Calculated properties

[DD-r2SCAN + one-dimensional multiphonon theory with HSE06 coupling] rhombohedral perovskite AlLaO3, vanadium dopant on an Al site, total magnetic moment 2 μB for q = 0 and 3 μB for q = -1 (remark: such values missed their lab check badly, and real capture can be far faster): direct multiphonon capture cross-section at 300 K (electron capture at charge 0) = 1.9e-17 cm²
[RPBE] cubic Al2Pt (Fm-3m, #225), fluorite structure, [111] tension at a constant hydrostatic pressure of 4 GPa, other stress components relaxed, stress and strain relative to the hydrostatic state (remark: past the first instability in r2SCAN): true tensile stress (at 30% tensile strain) = 18.1 GPa, true tensile stress (at 32.5% tensile strain) = 18.5 GPa, true tensile stress (at 35% tensile strain) = 18.1 GPa
[HISS] baddeleyite (ZrO2), Ta_Zr defect, total magnetic moment 0 μB for q = +1 and 1 μB for q = 0 (remark: such barriers missed their lab check, and real ones can be far lower): Marcus capture barrier (electron capture at charge +1) = 0.00 eV
[r2SCAN on HSE06 geometries] α-Al2O3 (R-3c, #167), Ag_Al defect, charge 0, spin 1, about C3 symmetry, nucleus: O with 4 Al at 1.84 to 2.00 Å, 4.2 Å from the atom with the most spin, mean of 3 alike: quadrupole coupling eQVzz/h of ¹⁷O = 2.08 MHz, net spin on the atom (in its Voronoi cell) = 0.015 electrons
[G0W0@ωB97X-D3(BJ)//ωB97X-D3(BJ)] gaseous IrCl(CO)2, name: dicarbonylchloroiridium (remark: not checked against measurements): binding energy of occupied level 13 (counted from the highest, with levels of like energy grouped) = 24.7 eV, binding energy of occupied level 14 (counted from the highest, with levels of like energy grouped) = 35.5 eV
[one-shot HSE06 on r2SCAN+rVV10 orbitals and geometries] freestanding (001)-oriented antipolar Pbca ZrO2 thin film with a thickness of 6 cation layers, planes indexed in a 10.1 Å × 5.3 Å × 5.1 Å cell, no surface passivation, 1 substitutional Sr (Zr site, 2nd cation layer) and 1 vacant O site per 53 Å² cell (remark: not checked against measurements; includes a lasting rearrangement of the host): solution energy (taking up rock-salt SrO and giving off monoclinic ZrO2) = -0.660 eV per Sr
[HSE06 on r2SCAN geometries] a-InGaZnO (In:Ga:Zn = 2:1:3), O atom (bonded to 2 In and 1 Ga; 2.63 Å from the defect) at an O vacancy holding one H (charge +1; as H on metal; the missing O was bonded to 3 In and 1 Zn; nearest metals In at 2.0 Å, Zn at 2.3 Å, In at 2.4 Å, In at 2.5 Å and Zn at 2.8 Å) (remark: such values missed their lab check; a learned potential made the glass): quadrupole coupling C_Q of ¹⁷O = 4.71 MHz
[r2SCAN] β-Ga2O3 (C2/m), In on Ga's site next to a vacancy of O, in its lowest form at each charge (remark: not checked against measurements): lowest principal value of the elastic dipole (positive if it expands the crystal) (charge 0) = -1.3 eV, middle principal value of the elastic dipole (positive if it expands the crystal) (charge 0) = 5.5 eV, highest principal value of the elastic dipole (positive if it expands the crystal) (charge 0) = 6.3 eV
[r2SCAN-D4/SMD//B3LYP-D4] Ge–Si bond oxidation in Ge(OH)2F-SiH3 (SiGe model cluster) by aqueous HO2⁻, 3 extra explicit H2O, [etchant] = 1 M, multistep oxidation pathway (remark: this method missed its lab check): Gibbs energy of the second transition state relative to the separated reactants (Si-O forms and Ge-O breaks, 25 °C) = 7.0 kJ/mol, Gibbs energy of the second intermediate relative to the separated reactants (with the bond whole, 25 °C) = -17.0 kJ/mol, Gibbs energy of the third transition state relative to the separated reactants (Ge-O forms, Ge-Si breaks, O-O breaks and H transfer, 25 °C) = -27.5 kJ/mol
[PBEsol] H-saturated Si(100)-2×1 (two H per dimer, one on each Si), band of the symmetric Ru-C stretch of CH bonded to two C and Ru (mixed with the motion of the slab's own bonds; one mode per cell) at the reacting site after the step Si-H* + Ru(EtCp)(dmpd) → Si-Ru(EtCp)* + Hdmpd (dmpd = 2,4-dimethylpentadienyl), 1.2 nm² surface cell (remark: not checked against measurements; the product may have lower forms; less sure, as it couples to atoms that were held; rough, from few k-points): infrared intensity (per cell, summed over both in-plane directions) = 19 km/mol
[PBEsol] Cu (Fm-3m), randomly placed Ta atoms on Cu sites, 12.0 per 100 lattice sites: shortest distance from Ta to the nearest Ta = 2.56 Å, shortest distance from Ta to the nearest Cu = 2.54 Å, shortest distance from Cu to the nearest Cu = 2.43 Å
[rev-vdW-DF2 on r2SCAN+rVV10 geometries] amorphous-phase Al2SiO5, reaction Al-O + H2 → Al-H + H-O of one molecule with one Al-O bond, one bond chosen as representative, 1.76 Å long, coordination 4 O at the attacked Al and 3 Al at the leaving O, angles to the bond at that O 114° and 128° (remark: the same calculation in r2SCAN+rVV10 missed its lab check on reaction energies; a learned potential made the glass; the search is unsure in glasses with a metal; the attacked bond doesn't fully break): reaction energy (from the free gas and the empty glass, negative if favourable) = 2.04 eV
[r2SCAN+rVV10] SiMe3Cl adsorbed on GaAs(110), with one OH on each top Ga and one H on each top As, coverage 0.74 per nm², reacted: split into SiC3H9 (on O) and Cl (on Ga), 1 Si-Cl bond opened (remark: not checked against measurements; the surface is metastable, as it has a lower form; other products may be lower): reactive adsorption energy from the gas (negative if exothermic) = -1.52 eV
[r2SCAN ΔSCF on r2SCAN+rVV10 geometries] Pt(111) (clean surface), O atom (bonded to H and C) of intact adsorbed acetic acid, surface coverage 0.94 nm⁻² (remark: not checked against measurements): core-level O 1s binding-energy shift (relative to O bonded to H and C in gaseous AcOH, after adding the adsorbate-free surface's work function) = -1.34 eV, initial-state part of the O 1s shift (relative to O bonded to H and C in gaseous AcOH, after adding the adsorbate-free surface's work function) = 1.55 eV, final-state (screening) part of the O 1s shift (relative to O bonded to H and C in gaseous AcOH, after adding the adsorbate-free surface's work function) = -2.89 eV
[DD-r2SCAN] tetragonal rutile SnO2, Os_Sn defect, lowest formation energy configuration for each q (remark: the supercell may bias an open shell's anisotropy; not checked against measurements): lowest principal value of the elastic dipole (positive if it expands the crystal) (charge +1, Fermi level at the valence band top) = -8.5 eV, middle principal value of the elastic dipole (positive if it expands the crystal) (charge +1, Fermi level at the valence band top) = -6.0 eV, highest principal value of the elastic dipole (positive if it expands the crystal) (charge +1, Fermi level at the valence band top) = -3.5 eV
[RPBE at r2SCAN's lattice] ZrHfO4 (Pc, #7), W_Hf–C_O center, polar ortho. phase, Hf and Zr (001) planes stacked alternately, O site of coordination number 4, net charge -2, C1 defect symmetry: bond length C-W (at the defect) = 1.880 Å
[LDA + Kubo-Greenwood on PBEsol geometries] amorphous solid Mo54N36O10, prepared by melt quenching, static atoms (remark: the same calculation in r2SCAN missed its lab check on glasses; not fully relaxed; a learned potential made the glass): residual resistivity = 215 μΩ cm
[r2SCAN] a-InGaZnO (In:Ga:Zn = 2:1:2), O atom (bonded to 2 In, 1 Ga and 1 Zn; 3.75 Å from the defect) at interstitial H (charge +1; as a hydroxyl; nearest metals Zn at 2.5 Å, In at 2.7 Å, Zn at 2.7 Å, In at 2.8 Å and In at 3.5 Å) (remark: such values missed their lab check; a learned potential made the glass; includes a lasting rearrangement of the glass): quadrupole coupling C_Q of ¹⁷O = 1.65 MHz, field-gradient asymmetry η = 0.26
[ωB97M-V//ωB97X-D3(BJ)] gas-phase ion-pair formation e⁻ + Ga(NH2)(NHtBu)2 → Ga(NH2)(NHtBu)⁻ + NHtBu⁺ (rearranged) + e⁻ (remark: not checked against measurements): thermochemical threshold energy at 0 K = 6.90 eV
[LAK on r2SCAN geometries] a-InGaZnO (In:Ga:Zn = 1:2:1), O atom (bonded to 2 In, 1 Ga and 1 Zn; 3.59 Å from the defect) at interstitial H (charge +1; as a hydroxyl; nearest metals Zn at 2.4 Å, Ga at 2.5 Å, In at 2.7 Å, Zn at 2.8 Å and Zn at 2.9 Å) (remark: such values missed their lab check; a learned potential made the glass): quadrupole coupling C_Q of ¹⁷O = -3.40 MHz
[HSE06 on r2SCAN geometries] amorphous Ga-Zn-O with Ga:Zn = 1:5, Zn atom (neighbours O at 1.92, 1.98, 2.02 and 2.06 Å; nearest metal Zn at 2.70 Å; 7.05 Å from the defect) at an O vacancy holding one H (charge 0; as H on metal; the missing O was bonded to 2 Ga and 1 Zn; nearest metals Ga at 1.9 Å, Ga at 2.1 Å, Zn at 2.5 Å, Zn at 2.8 Å and Zn at 2.8 Å) (remark: a learned potential made the glass; it may ionize in a larger cell; this form is never the stable one in HSE06): net s spin on the atom (in its PAW sphere) = 0.002 electrons, net p spin on the atom (in its PAW sphere) = 0.000 electrons, net d spin on the atom (in its PAW sphere) = 0.000 electrons
[ωB97M-V/SMD//B3LYP-D4] OH⁻-mediated Ge–Si bond breaking with N(CH3)4⁺ participation in the SiGe model compound GeH(OH)2-SiH3 in water, 1 M pre-complexed etchant, +3 explicit H2O, associative route (remark: this method missed its lab check): Gibbs energy of the reactant complex relative to the separated reactants (25 °C) = 3.1 kJ/mol, Gibbs energy of the first transition state relative to the separated reactants (Ge-O forms and 2 H transfers, 25 °C) = 29.5 kJ/mol, Gibbs energy of the first intermediate relative to the separated reactants (adduct, 25 °C) = 8.0 kJ/mol, Gibbs energy of the second transition state relative to the separated reactants (Ge-Si breaks, 25 °C) = 71.5 kJ/mol, Gibbs energy of the second intermediate relative to the separated reactants (with the bond broken and a new group on the center, 25 °C) = 65.7 kJ/mol, Gibbs energy of the third transition state relative to the separated reactants (H transfer, 25 °C) = 71.9 kJ/mol
[r2SCAN+rVV10] (2,4-dimethylpentadienyl)(ethylcyclopentadienyl)ruthenium adsorbed on bare W(110), undissociated, 0.88 molecules/nm² (remark: partly dissociated, with a bond stretched by over 18%): largest change in Ru-C bond length on adsorption = 2.359 Å, largest change in C-C bond length on adsorption = 0.087 Å, largest change in C-H bond length on adsorption = 0.062 Å
[HSE06-D3(BJ)//r2SCAN+rVV10] bare InAs(110) surface, etch step (*As)(*Br)InBr2 → the surface without it + InBr3(g) (InBr3 leaving; once the site has reacted with 3 Br2), 1.57 nm² supercell (remark: not checked against measurements; a lower path may exist; no saddle was found): activation barrier = 1.67 eV
[DD-r2SCAN] cubic GaP, Zr_Ga defect, total magnetic moment 0 μB for q = +1 and 1 μB for q = 0 (remark: such values missed their lab check): emission width at 0 K (electron capture at charge +1) = 0.13 eV, emission width at 0 K (hole capture at charge 0) = 0.13 eV
[r2SCAN] one additional F atom incorporated in an amorphous Hf41Si11N48 matrix, averaged over supercells, no ZPE correction (remark: not checked against measurements; a most stable site has a host atom moved to another place, and a lower one may have been missed; for H in metallic glasses such barriers are mostly above the measured ones; a learned potential made the glass): activation energy of diffusion = 2.79 eV
[r2SCAN+rVV10] amorphous InGaZnO4 slab bearing 6.9 OH per square nanometer of surface, band of the skeletal bend at Al bonded to C and three O (the lower in wavenumber of 2 such; 2 modes per cell) at the reacting site before the step O-AlMe(OiPr)* + H2O → O-Al(OH)(OiPr)* + CH4 (earlier: AlMe2(OiPr) monomer binds at O-H and loses Me as CH4), 1.2 nm² surface cell (remark: one small patch, and a learned potential made the glass): share of the named motion in the band = 23 %
[optB88-vdW//rev-vdW-DF2] N2H4* → NH2NH* + H* on Ru(0001) already carrying 2.9 × 10¹⁴ CH2CHCH2/cm², supercell area of 1.02 nm² (remark: the same calculation in rev-vdW-DF2 missed its lab check on clean surfaces' barriers): activation barrier from the adsorbed reactant = 0.77 eV, reverse activation barrier from the separately adsorbed products = 1.59 eV, energy of the transition state less that on the clean surface, both relative to the gas = 0.44 eV
[PW6B95-D3(BJ)//ωB97X-D3(BJ)] gas-phase ligand exchange Ni(dmap)2 + Si2H6 → NiH(dmap) + CH3N(CH3)CH2CH(CH3)OSiH2SiH3, dmap: 1-dimethylamino-2-propoxide (remark: not checked against measurements): transition-state enthalpy at 298 K (relative to the separated reactants, triplet path, step 1 of 2) = 3.7 kJ/mol
[r2SCAN+rVV10 on rescaled rev-vdW-DF2 geometries] TiSi2(131) (C54 structure) with mixed Si/Ti termination and subsurface interstitial N, axes a < b < c, the most weakly bound atom of an adsorbed layer of 5.4 N atoms/nm² (4 per cell), with the others left on the surface, most stable site 2.15 to 4.3 Å deep (remark: the same calculation in rev-vdW-DF2 missed its lab check on pure metals): energy relative to N on the surface = 1.76 eV
[PBE0-D3(BJ)/SMD//B3LYP-D4 with no outer waters] aqueous conversion of [NbO(C2H3O2)(OH)2(H2O)2] (distorted octahedral, singlet, ligand bound by 1 carboxyl O) to [NbO(C2H3O2)(OH)2(H2O)] (octahedral, singlet, ligand bound by 2 carboxyl O), balanced by liquid water; ligand, in any protonation state: acetate (remark: not checked against measurements): standard Gibbs energy change at 25 °C = -3.4 kJ/mol
[LAK on r2SCAN geometries] amorphous Ga-Zn-O with Ga:Zn = 1:2, O atom (bonded to 1 Ga and 3 Zn at 1.97 to 2.00 Å), quenched sample no. 6, free of defects (remark: such values missed their lab check; a learned potential made the glass): quadrupole coupling C_Q of ¹⁷O = -1.87 MHz